Simulation summary

formula & space group & system & theory & remark & result \\
\hline
monoclinic ScIn$_{2}$S$_{4}$ & C2/m & - & r2SCAN+D3(BJ) & - & lattice parameter a 6.702 Å; unit-cell parameter b 3.876 Å; lattice parameter c 13.15 Å; mass per unit volume 3.980 g/cm3; average nearest-neighbor distance 2.509 Å; mean nearest-neighbour (NN) distance of sulfur for a coordination number of 3 2.540 Å \\
rhombohedral Ca$_{3}$Lu$_{4}$O$_{9}$ & R3 & - & DFT-HSE06 & - & lattice parameter a 5.717 Å; lattice parameter c 24.58 Å \\
tetragonal Mg$_{4}$AgIn$_{5}$ & P4/mmm & - & DFT-r2SCAN & - & lattice parameter a 3.206 Å; lattice parameter c 21.56 Å; mass per unit volume 5.838 g/cm3; average nearest-neighbor distance 3.112 Å; smallest interatomic separation 3.027 Å \\
monoclinic Ge$_{2}$BiSb$_{3}$Te$_{8}$ & Cm & Hg$_{\mathrm{Sb}}$ (site 2 of 3), 1 in 9 & r2SCAN+rVV10 & - & lattice parameter a 7.370 Å; unit-cell parameter b 4.242 Å; lattice parameter c 27.96 Å; average nearest-neighbor distance at the 6-coordinate dopant site 3.065 Å; change in average atomic volume -1.096 % \\
orthorhombic SrYCuSeTe$_{2}$ & Cmcm & Hg$_{\mathrm{Cu}}$, 1 in 6 & DFT-r2SCAN & - & lattice parameter a 4.346 Å; unit-cell parameter b 14.46 Å; lattice parameter c 10.78 Å; average nearest-neighbor distance at the 4-coordinate dopant site 2.889 Å; change in average atomic volume 1.778 % \\
cubic HfTaMn$_{2}$ & Fm$\bar{3}$m & - & DFT-r2SCAN & - & lattice parameter a 6.184 Å; mass per unit volume 13.18 g/cm3; average nearest-neighbor distance 2.678 Å; mean nearest-neighbour (NN) distance of manganese for a coordination number of 8 2.678 Å \\
tetragonal Ba$_{8}$Bi$_{5}$Te & I$\bar{4}$ & - & DFT-r2SCAN & - & lattice parameter a 10.65 Å; lattice parameter c 10.65 Å \\
orthorhombic BaTeS$_{3}$ & Pnma & Pb$_{\mathrm{Ba}}$, 1 in 8 & DFT-r2SCAN & - & lattice parameter a 7.539 Å; unit-cell parameter b 6.957 Å; lattice parameter c 11.01 Å; average nearest-neighbor distance at the 9-coordinate dopant site 3.386 Å; change in average atomic volume -0.767 % \\
orthorhombic SrPtO$_{3}$ & Cmcm & - & DFT-r2SCAN & - & lattice parameter a 3.205 Å; unit-cell parameter b 10.28 Å; lattice parameter c 7.559 Å; mass per unit volume 8.818 g/cm3; average nearest-neighbor distance 2.124 Å; smallest interatomic separation 2.032 Å \\
monoclinic Hg$_{2}$Ge$_{2}$P$_{3}$As & C2 & - & DFT-r2SCAN & - & lattice parameter a 12.41 Å; unit-cell parameter b 5.775 Å; lattice parameter c 5.807 Å \\
wolframite-type zinc molybdate & - & Ta$_{\mathrm{Mo}}$, 1 in 4 & DFT-r2SCAN & - & lattice parameter a 4.670 Å; unit-cell parameter b 5.729 Å; lattice parameter c 4.912 Å; average nearest-neighbor distance at the 4-coordinate dopant site 1.920 Å; change in average atomic volume 0.487 % \\
Sr4SbTe3 & Pm-3m & Sn substituting for Sb, 1 in 4 & DFT-r2SCAN & - & lattice parameter a 6.719 Å; average nearest-neighbor distance at the 6-coordinate dopant site 3.501 Å; change in average atomic volume 0.329 % \\
monoclinic CdZn$_{4}$Se$_{4}$Te & Cm & - & DFT-r2SCAN & - & lattice parameter a 7.123 Å; unit-cell parameter b 4.112 Å; lattice parameter c 17.21 Å \\
monoclinic Na$_{2}$CdSnO$_{4}$ & P2/m & N$_{\mathrm{O}}$ (next to 1 Cd, 3 Na and 2 Sn), 1 in 16 & DFT-r2SCAN & - & lattice parameter a 5.731 Å; unit-cell parameter b 3.225 Å; lattice parameter c 5.759 Å; average nearest-neighbor distance at the 6-coordinate dopant site 2.348 Å; change in average atomic volume 0.492 % \\
rhombohedral B$_{7}$N$_{5}$P$_{2}$ & R3m & Si$_{\mathrm{P}}$ (site 2 of 2), 25% Si & DFT-r2SCAN & doubtful: the k-mesh, or the interpolation on it, may be too coarse & lattice parameter a 2.715 Å; lattice parameter c 48.66 Å; average nearest-neighbor distance at the 4-coordinate dopant site 1.986 Å; change in average atomic volume -0.372 % \\
trigonal CaIn$_{2}$Ge$_{2}$ & P$\bar{3}$m1 & - & DFT-r2SCAN & - & lattice parameter a 4.443 Å; lattice parameter c 7.332 Å \\